DFT results

Compound; Space group; System; Functional; Remark; Result
cubic BaSr3Pd; Pm-3m; neutral V_Pd, periodic cell with 35 atoms; r2SCAN meta-GGA; -; D(E) averaged from about 0.4 eV below to about 0.4 eV above E_F 0.855 states/eV per atom
VRh; P4/mmm; -; SG4; -; D(E) averaged from about 0.4 eV below to about 0.4 eV above E_F 1.107 states/eV per atom
triclinic ordered Zn0.5Cd0.5As4; P-1; -; r2SCAN meta-GGA; -; D(E) averaged from about 0.4 eV below to about 0.4 eV above E_F 0.063 states/eV per atom
Hf3TaRu2; P4/mmm; -; HSE03; -; D(E) averaged from about 0.4 eV below to about 0.4 eV above E_F 0.523 states/eV per atom
Fe4Co7Pt3; P4mm; Ag substituting for Fe (site 1 of 4), 12.5% Ag; r2SCAN meta-GGA; -; "D(E) averaged from about 0.4 eV below to about 0.4 eV above E_F 0.561 states/eV per atom; spin polarization P close to the Fermi level -54.72 %; total magnetization of the cell 49.37 μB; maximum spin magnetic moment on a single atom 3.112 μB"
trigonal HfNbCSn; P-3m1; neutral V_Hf, periodic cell with 32 atoms; mBEEF; -; D(E) averaged from about 0.4 eV below to about 0.4 eV above E_F 0.374 states/eV per atom
monoclinic TiSnPt2Se8; C2/m; neutral V_Se (site 4 of 4), periodic cell with 24 atoms; rVV10; doubtful: it relaxed to a cell whose proportions differ from the given one's by over 8%; D(E) averaged from about 0.4 eV below to about 0.4 eV above E_F 0.297 states/eV per atom
hexagonal HfCoSn; P-62c; neutral Sn_Co (10-fold site), periodic cell with 36 atoms; HSE06 hybrid DFT; -; D(E) averaged from about 0.4 eV below to about 0.4 eV above E_F 0.238 states/eV per atom
tetragonal Pt2CuAl; P4/mmm; Be_Cu, 1 in every 8 substituted; r2SCAN+D3(BJ)+SOC; -; D(E) averaged from about 0.4 eV below to about 0.4 eV above E_F 0.209 states/eV per atom
tetragonal FeIrO4; I41md; -; vdW-DF-cx; -; "D(E) averaged from about 0.4 eV below to about 0.4 eV above E_F 0.546 states/eV per atom; maximum spin magnetic moment on a single atom 1.057 μB"
gold; -; Ir_Au, 1 in every 27 substituted; HSE06 hybrid DFT; doubtful; D(E) averaged from about 0.4 eV below to about 0.4 eV above E_F 0.214 states/eV per atom
monoclinic MgLaNi2Si2; C2/m; Fe_Ni, 1 in every 8 substituted; r2SCAN meta-GGA; -; "D(E) averaged from about 0.4 eV below to about 0.4 eV above E_F 0.554 states/eV per atom; spin polarization P close to the Fermi level 2.85 %; total magnetization of the cell 1.859 μB; maximum spin magnetic moment on a single atom 2.184 μB"
La5InAl4; P4/mmm; -; vdW-DF-cx; -; D(E) averaged from about 0.4 eV below to about 0.4 eV above E_F 0.608 states/eV per atom
IrPt11Ag4; P4/mmm; middle pair; DFT (PBEsol); -; "D(E) averaged from about 0.4 eV below to about 0.4 eV above E_F 0.897 states/eV per atom; defect pairing energy (negative when pairing is favourable) 0.055 eV"
cubic PuCo2; Fd-3m; Pd_Co, 1 in every 16 substituted; r2SCAN meta-GGA; -; "D(E) averaged from about 0.4 eV below to about 0.4 eV above E_F 1.467 states/eV per atom; spin polarization P close to the Fermi level 23.50 %; total magnetization of the cell 50.3 μB; maximum spin magnetic moment on a single atom 4.472 μB"
trigonal La3Pt9ZnB2; P-3m1; Cl_B, 1 in every 4 substituted; rev-vdW-DF2; -; D(E) averaged from about 0.4 eV below to about 0.4 eV above E_F 0.275 states/eV per atom